Computed values

Formula & Functional & Reacting Rh-F bond length in reactant 1 [angstrom] & Rh-F Mayer BO (reacting bond, reactant 1) & Hirshfeld charge q_Rh in reactant 1 [e] & r(H-N) for the reacting bond of reactant 2 [angstrom] & Mayer bond order in reactant 2 of the H–N bond involved in the reaction \\
\hline
the gas-phase protolysis RhF6 + N2H4 → Rh(NH2NH)F5 + HF & ωB97X-D3(BJ) & 1.81 & 0.90 & 1.05 & 1.02 & 0.99 \\